monoclinic PuMgO4 (P2_1/c); r²SCAN+U; net magnetic moment μ 0.33 Bohr magnetons per atom
monoclinic VPu2Cl8 (C2/m); r²SCAN+U+rVV10; atomic volume 25.1 Å³ per atom
hexagonal Rh6LaGeAs3 (P-6m2); r2SCAN meta-GGA; maximum ρλ over the transport axes 18.6 ×10⁻¹⁶ Ω m²
trigonal AcLi2NaAs2 (P-3m1); r2SCAN meta-GGA; zz component of the Na electric-field-gradient tensor in its principal axis system -0.037 ×10²¹ V/m²; η_Q(Na) 0.00; absolute value of eQV_zz/h at the sodium nucleus 0.092 MHz; position of the highest-frequency peak in the sodium NQR spectrum 0.046 MHz; zz component of the Li electric-field-gradient tensor in its principal axis system 0.029 ×10²¹ V/m²; η_Q(Li) 0.00
cubic Ga6Pd7Hf4 (Im-3m); r2SCAN meta-GGA; distance between the nearest palladium and gallium atoms 2.56 Å; distance between the nearest hafnium and palladium atoms 2.91 Å
triclinic C14H22Cl4N4 (P-1); r²SCAN+rVV10 shifted to the HSE06 gap; photon energy hν at the 1 per micron onset of direct absorption 4.15 eV; theoretical E_onset − E_g 0.13 eV; photon energy hν at the 10 per micron onset of direct absorption 4.46 eV; linear absorption coefficient (direct transitions, 589 nm) 0.00 per μm; limiting efficiency of a 0.5-micrometre-thick solar cell based on the direct absorption spectrum 0.0 %
orthorhombic Fe2TlSe2 (Cmcm); r2SCAN meta-GGA; mean net atomic charge of Tl from Bader analysis 0.59 e; mean net atomic charge of Fe from Bader analysis 0.65 e; mean net atomic charge of Se from Bader analysis -0.94 e
rhombohedral GaMnCrC (R3m); r2SCAN meta-GGA; Fermi-level DOS projected onto Cr 3d orbitals (per eV per Cr atom) 0.78; Fermi-level DOS projected onto Mn 3d orbitals (per eV per Mn atom) 0.15; Fermi-level DOS projected onto Ga 4s orbitals (per eV per Ga atom) 0.014; Fermi-level DOS projected onto Ga 4p orbitals (per eV per Ga atom) 0.11; Fermi-level DOS projected onto C 2p orbitals (per eV per C atom) 0.088